Within r²SCAN, a defect pair of an oxygen substitutional on nitrogen and a vacancy on the nitrogen sublattice in β-trisilicon tetranitride (space group P63/m) (charge 0, C1 but nearly Cs symmetry, atom: the defect's O, with 2 Si as neighbours) is found to have a bond angle Si-O-Si of 124 degrees. A defect pair of carbon at a substitutional site and an interstitial oxygen atom in c-elemental silicon (charge 0, Cs symmetry, atom: the defect's O, with 2 Si as neighbours) was studied in r²SCAN, where its bond angle Si-O-Si equals 161 degrees.